Calculated properties

The indium recoil atom in InGaAs₂ (indium gallium arsenide) (single 10.9 eV PKA trajectory in CuAu-ordered zinc blende, 144-atom cell, T = 0 K, struck atom bonded to 4 As, kicked about 3° off [111] and 2° from the nearest bond, line passing 0.1 Å from the As atom 2.6 Å ahead) was studied in r²SCAN (remark: not checked against measurements), where its stored energy E_stored of the displacement damage after structural relaxation equals 5.51 eV.
The tellurium recoil atom in Sb₂Te₃ (tetradymite, 140-atom cell, T = 0 K, lattice relaxed with r2SCAN+rVV10, knock-on atom with 3 Sb neighbours, direction about 3° from pointing straight away from one of them, 86° from pointing straight at a bonded neighbour, 122° to the c axis, 1.2 Å miss distance from the Te atom 3.7 Å ahead, one MD trajectory, recoil energy 11.9 eV) was studied in RPBE on r2SCAN geometries (remark: not checked against measurements), where its stored energy E_stored of the displacement damage after structural relaxation equals 3.20 eV.